Calculated properties

According to BEEF-vdW, ZnHg3S4 (R3m) has a frequency of the lowest Γ-point optical mode (negative values denote imaginary frequencies) of 18.06 1/cm.

According to revTPSS, In3Sn2PbSb3 (R3) has a calculated band gap Eg of 0.00 eV.

At the DFT-HSE06 level, Be2Zn3CdSeS3Te2 (P1) shows a longitudinal sound speed in the polycrystalline material of 4.682 km s⁻¹, a speed of sound (shear waves, polycrystal) of 2.568 km s⁻¹ and a Debye temperature from elastic constants of 304.6 K.

At the CHGNet 0.3.0+D3(BJ) (machine-learned potential) level, NaIn3P2Te2 (P-4m2) (under biaxial strain of -3% in the (001) plane) shows an E_strained − E_unstrained of 1.739 meV atom⁻¹ and a direction-averaged in-plane stress σip (positive for tension) of -0.275 GPa.

According to PET-MAD-S 1.6 (machine-learned potential), BaLaCuSe3 (Cmcm) (remark: without LO-TO splitting) has a maximum zone-center phonon frequency (no LO-TO splitting) of 186 1/cm.

At the DFT-HSE06 level, TiPd3Zn2 (P4/mmm) shows a volume of 14.6 Å³/atom.

According to TASK, BaHfAs2O8 (C2/m) (remark: doubtful) has a conduction-band effective mass of 0.95 m_e.

At the HSE12s level, HfTiGe (Ima2) shows a bulk elastic modulus of 145 GPa.

At the LAK level, Hf3MoRu2 (P4/mmm) shows a mean density of states in a window of roughly ±0.2 eV centred on EF of 0.635 states/eV per atom.

According to DFT-HSE06, MoZnInF6 (P312) has a frequency of the lowest Γ-point optical mode (negative values denote imaginary frequencies) of 49.39 1/cm.

When Th3P4 (I-43d) is measured, the formation enthalpy is -273 kcal/mol, or -1.691 eV/atom (single crystal, 298 K). At the PBEsol+SOC level, Th3P4 (R-3m) (remark: doubtful: it includes the strain energy of another functional's geometry) shows a formation energy per atom of -1.13 eV atom⁻¹.

According to DFT-PBEsol, MgRuPb2O6 (C2/m) has a formation energy per atom of -1.41 eV atom⁻¹.